Hg2Ge2P3As (C2)
functional: r2SCAN
enthalpy of formation: 0.00 eV/atom

LiAg3TiSe4 (P-43m)
functional: r2SCAN
enthalpy of formation: -0.72 eV/atom

HCdOF (Pnma)
functional: PBEsol
enthalpy of formation: -1.52 eV/atom

Ga5PAs3Sb (Imm2)
functional: vdW-DF
remark: doubtful: it includes the strain energy of another functional's geometry
enthalpy of formation: -0.26 eV/atom

Sr2SiGeN4 (I-4)
functional: r²SCAN+D3(BJ)
enthalpy of formation: -1.09 eV/atom

Ti3W2Ru (P4/mmm)
functional: PBEsol
enthalpy of formation: -0.22 eV/atom

ScTe (P-6m2)
functional: RPA@r²SCAN
enthalpy of formation: -1.23 eV/atom

SrZnSi (P63/mmc)
functional: r²SCAN+SOC
enthalpy of formation: -0.52 eV/atom

Cu3TaS3Te (R3m)
functional: PET-OMat-S (machine-learned potential)
enthalpy of formation: -0.55 eV/atom

YAl2CNO (R-3m)
functional: r2SCAN
enthalpy of formation: -1.74 eV/atom

PtPd2Ga (Fmmm)
functional: r²SCAN+SOC
enthalpy of formation: -0.48 eV/atom

LaLuScAg3 (I4/mmm)
functional: r²SCAN+SOC
remark: doubtful: it includes the strain energy of another functional's geometry
enthalpy of formation: -0.28 eV/atom

Al2At3 (I41/amd)
functional: r2SCAN
remark: doubtful
enthalpy of formation: -0.03 eV/atom

CoNiCu (P3m1)
functional: MACE-MPA-0 (machine-learned potential)
enthalpy of formation: 0.06 eV/atom

ScRuNiIn (F-43m)
functional: LDA
enthalpy of formation: -0.40 eV/atom

Mg4IrPtSi2 (P-6m2)
functional: r²SCAN+SOC
enthalpy of formation: -0.66 eV/atom

NbWGe2Si2 (P4mm)
functional: r2SCAN
enthalpy of formation: -0.21 eV/atom

La6N2O2Se3S (Cm)
functional: SevenNet-0 (machine-learned potential)
enthalpy of formation: -2.35 eV/atom

TiPtCu2 (Cmcm)
functional: HSE06
remark: doubtful: it includes the strain energy of another functional's geometry
enthalpy of formation: -0.43 eV/atom

Nb3C2 (P4/mbm)
functional: MACE-MPA-0 (machine-learned potential)
enthalpy of formation: -0.23 eV/atom

PtCdAg2 (P4mm)
functional: PBEsol
enthalpy of formation: -0.10 eV/atom

Li2Mg (Cmcm)
functional: PBEsol
enthalpy of formation: -0.04 eV/atom

Hf2NiSi2 (Immm)
functional: r2SCAN
enthalpy of formation: -0.87 eV/atom

RbCsI2O6 (Pm)
functional: MACE-MPA-0 (machine-learned potential)
enthalpy of formation: -1.16 eV/atom

zinc-blende MgS
functional: RPA@r²SCAN
enthalpy of formation: -1.78 eV/atom
measured: MgS (Fm-3m): formation enthalpy -82.2 kcal/mol, or -1.78 eV/atom (marked doubtful in source)

Ag2PbZrS2Se2 (C2)
functional: HSE06
remark: doubtful: it relaxed to a cell whose proportions differ from the given one's by over 8%
enthalpy of formation: -0.71 eV/atom

Y2ZrInN (P4/mmm)
functional: TM
enthalpy of formation: -1.03 eV/atom

BaSrLuAsO6 (F-43m)
functional: PBEsol
enthalpy of formation: -2.69 eV/atom

Cs3NaAu4 (Pm-3m)
functional: PBEsol
enthalpy of formation: 0.00 eV/atom

HfSnS2Se2 (Pm)
functional: r2SCAN
remark: doubtful: it includes the strain energy of another functional's geometry
enthalpy of formation: -1.02 eV/atom

YZn3Al4 (P4/mmm)
functional: HSE06
enthalpy of formation: -0.23 eV/atom

LaW2Al4 (I4/mmm)
functional: MACE-MPA-0 (machine-learned potential)
enthalpy of formation: -0.26 eV/atom